Computed values

| Compound | Symmetry | System | experimental value | Theory | Remark | Result |
|---|---|---|---|---|---|---|
| diindium pentatelluride | I4/m, #87 | +1.5% uniaxial strain along [001] | - | DFT-LDA | - | calculated minimum vertical band gap 0.805 eV |
| TaSi4C5 | R3m, #160 | - | - | PET-OMat-S (machine-learned potential) | - | formation energy from the elements -0.11 eV per atom |
| Sr4As2O | I4/mmm, #139 | - | - | PBE+D3(BJ) | doubtful: it includes the strain energy of another functional's geometry | formation energy from the elements -1.80 eV per atom |
| SnSi4C5 | P3m1, #156 | +1.5% biaxial strain in the (11-20) plane | - | MACE-MPA-0+D3(BJ) (machine-learned potential) | - | frequency of the lowest Γ-point optical mode (negative values denote imaginary frequencies) 93.75 cm-1 |
| Ge3Si3P8 | Pm | - | - | DFT-LDA | - | formation energy from the elements 0.16 eV per atom |
| Hg6PAs | P-6m2 | at 2 GPa | - | PBE+D3(BJ) | - | calculated E_g 0.00 eV |
| PtCuW2 | Pmm2, #25 | - | - | DFT-LDA | - | density of electronic states g(E) within roughly 0.2 eV on either side of the Fermi level 0.539 states/eV per atom; average Fermi velocity 4.044 10⁵ m/s |
| lithium rhenate(VII) | Fd-3m, #227 | - | LiReO4 (phase not stated): formation enthalpy = -253.4 kcal/mol (298 K) | DFT (PBE) | - | formation energy from the elements -1.85 eV per atom |